Computed values

Crystal, Symmetry, System, Theory, Remark, Result
Ti3Fe, Cmcm, "neutral Ti vacancy (14-fold site), 24-atom cell", r²SCAN, -, density of states within about 0.4 eV of the Fermi energy 1.173 states/eV per atom
(001) Rh5CuAl6 surface, Immm, 6.4 Å slab, rev-vdW-DF2, doubtful, density of states within about 0.2 eV of the Fermi energy 0.331 states/eV per atom
TiV2Mn, Immm, "neutral titanium on the vanadium site, cell size N_atoms = 36", HISS, -, density of states within about 0.4 eV of the Fermi energy 0.682 states/eV per atom
TiMo3, Cmmm, "neutral Ti vacancy, 36-atom cell", r²SCAN, -, average nearest-neighbor outward relaxation at the defect site -0.088 Å; displacement d_max of the most displaced host atom 0.138 Å